formula, symmetry, case, functional, net moment [μB/atom]
AlCo2Si, No. 225, biaxially strained by -0.8% in the (110) plane, HISS, 0.36
ZnPd3Fe2, No. 123, -, r²SCAN+SOC, 1.18
Pd5ZnV2, No. 139, -, DFT (LDA), 0.53
Mn2SrAs2, No. 139, at 0.5 gigapascals, r²SCAN+rVV10, 0.00
VCs2I3F, No. 71, "under uniaxial strain of +3% in the [010] direction, other dimensions fixed", hybrid DFT (HSE06), 0.43
Al3FeTiZr, No. 160, -, DFT (PBEsol), 0.24
RuRb4O4, No. 12, +1.12% [100]/[010] shear strain, vdW-DF-cx, 0.22
TiTa2V3N6, P3m1, on the lattice of TiTa2Nb3N6, DFT (r2SCAN), 0.08